Task: estimate the r2SCAN result for interstitial N next to a vacancy of Si in TiSi2 (Cmcm) (vacancy on the 4c Si site whose nearest neighbor is Si at 2.38 Å) (remark: not checked against measurements).
Answer: formation energy relative to that of N's most stable site (extreme Ti-rich limit, where a native defect costs no energy) 0.00 eV, formation energy relative to that of N's most stable site (extreme Si-rich limit, where a native defect costs no energy) 1.53 eV and formation energy relative to that of N's most stable site (chemical potentials midway between their two extremes) 0.00 eV

Task: estimate the RPBE result for N_i-v_Al in orthorhombic AlHf (Cmcm, no. 63) (in a hole beside the vacant site) (remark: not checked against measurements; a lower pair with a displaced host atom isn't counted).
Answer: formation energy relative to that of N's most stable site (extreme Hf-rich limit, where a native defect costs no energy) 0.74 eV, formation energy relative to that of N's most stable site (extreme Al-rich limit, where a native defect costs no energy) 1.92 eV and formation energy relative to that of N's most stable site (chemical potentials midway between their two extremes) 1.33 eV

Task: estimate the r2SCAN result for N_i-v_Al in trigonal Al3Pd2 (P-3m1, no. 164) (vacancy on the 2d Al site, in a hole beside the vacant site) (remark: not checked against measurements; a lower pair with a displaced host atom isn't counted; only metastable, as the same atoms are lower as a pair).
Answer: formation energy relative to that of N's most stable site (extreme Pd-rich limit, where a native defect costs no energy) 2.06 eV, formation energy relative to that of N's most stable site (extreme Al-rich limit, where a native defect costs no energy) 3.47 eV and formation energy relative to that of N's most stable site (chemical potentials midway between their two extremes) 2.59 eV

Task: estimate the PBEsol result for N_i-v_Al in orthorhombic TiAl2 (Cmmm, no. 65) (vacancy on the 2d Al site, in a hole beside the vacant site, with the a axis shorter than b) (remark: not checked against measurements).
Answer: formation energy relative to that of N's most stable site (extreme Al-rich limit, where a native defect costs no energy) 1.97 eV, formation energy relative to that of N's most stable site (extreme Ti-rich limit, where a native defect costs no energy) 1.24 eV and formation energy relative to that of N's most stable site (chemical potentials midway between their two extremes) 1.60 eV